Simulation summary

With DFT-r2SCAN, we obtain for an O atom (bonded to 1 In and 3 Zn; 3.86 Å from the defect) at an O vacancy holding one H (charge -1; as H on metal; the missing O was bonded to 1 In and 3 Zn; nearest metals Zn at 1.7 Å, Zn at 1.9 Å, In at 2.1 Å, Zn at 2.6 Å and Zn at 2.9 Å) in amorphous In-Zn mixed oxide with a molar In-to-Zn ratio of 1:5 (remark: such values missed their lab check; a learned potential made the glass; it may ionize in a larger cell; metals trap two of the electrons, and in HSE06 such forms are almost never as stable as charge +1) a quadrupole coupling C_Q of ¹⁷O of -2.73 MHz and a field-gradient asymmetry η of 0.19.

With LAK on r²SCAN geometries, we obtain for an O atom (bonded to 1 In and 2 Ga; 3.96 Å from the defect) at an O vacancy (charge +2; the missing O was bonded to 3 Ga; nearest metals Ga at 2.2 Å, Ga at 2.6 Å, Ga at 2.6 Å, Ga at 3.1 Å and Ga at 3.2 Å) in amorphous In-Ga oxide (In:Ga = 1:2) (remark: such values missed their lab check; a learned potential made the glass; includes a lasting rearrangement of the glass) a quadrupole coupling C_Q of ¹⁷O of 4.66 MHz.